First-principles data

| Compound | Symmetry | Theory | Bulk modulus B [GPa] | measured |
|---|---|---|---|---|
| TaNb2Ga2C2 | No. 164 | DFT (r2SCAN) | 182 | - |
| Ba5La3Sb6 | No. 7 | r2SCAN+rVV10 | 38 | - |
| PtGaSi | No. 216 | DFT (r2SCAN) | 149 | - |
| Te3SO12 | P-1 | r2SCAN+D4 | 53 | - |
| ZrBe2C2 | P-3m1 | DFT (r2SCAN) | 216 | - |
| SrCa3Cu4N4 | No. 115 | DFT (r2SCAN) | 100 | - |
| Ac2O2Te | No. 164 | DFT (r2SCAN) | 79 | - |
| SiBCP | No. 25 | r2SCAN+rVV10 | 197 | - |
| PdPt2Ag12Au21 | No. 2 | DFT (r2SCAN) | 142 | - |
| SrAl2Te4 | I422 | DFT (r2SCAN) | 27 | - |
| D0a NbPt3 | - | DFT (r2SCAN) | 271 | - |
| Ag2HgSnSeS3 | No. 8 | r2SCAN+rVV10 | 51 | - |
| Nb3Cl7 | Cmce | r2SCAN+rVV10 | 32 | - |
| Ta24Os5Ir3 | Im-3 | DFT (PBEsol) | 265 | - |
| CsRbAuTl2In4 | No. 107 | r2SCAN+rVV10 | 22 | - |
| γ-Fe2WO6 | - | r2SCAN+U | 206 | - |
| OsRh31Ge16 | No. 6 | DFT (r2SCAN) | 225 | - |
| Ac4Mg7Ge6 | No. 12 | DFT (r2SCAN) | 57 | - |
| CeFe2P2 | No. 139 | DFT (PBEsol) | 133 | - |
| CuCo3Si4O10Cl3 | No. 8 | r2SCAN+U+rVV10 | 60 | - |
| Hg3CdIn3Ga3Sn4P14 | No. 5 | r2SCAN+rVV10 | 73 | - |
| SnGeSi8 | I-4 | r2SCAN+rVV10 | 88 | - |
| GeTe | No. 29 | r2SCAN+D4 | 22 | GeTe (R3m): bulk modulus = 49.9 GPa |
| Pd3Cu2Au4Sn | Pmmm | r2SCAN+rVV10 | 170 | - |
| Tc3Co | No. 166 | DFT (r2SCAN) | 290 | - |
| MnAlI3 | No. 148 | r2SCAN+U+rVV10 | 19 | - |
| EuNi2As2 | P4/nmm | DFT (r2SCAN) | 112 | - |
| Ni13Pd4PtIn6N4 | No. 123 | DFT (r2SCAN) | 185 | - |
| Ac3Bi2Ga3O12 | Ia-3d | DFT (r2SCAN) | 130 | - |
| Hf2Ni2Pd3Pt | No. 8 | DFT (r2SCAN) | 205 | - |
| CdZnBe3S5 | P1 | r2SCAN+rVV10 | 86 | - |
| TmPt9Sn2 | No. 164 | DFT (r2SCAN) | 215 | - |